Mn2InN (P63/mmc)
functional: GGA-PBEsol
remark: not the ground state
transverse wave speed cT in a polycrystalline solid: 3.076 km/s
Debye temperature from elastic constants: 446.5 K

triclinic C14H12O8S4 (P-1, #2), biaxially strained by -2% in the (001) plane
functional: rVV10
hole effective mass mh* harmonically averaged over directions: 2.034 m_e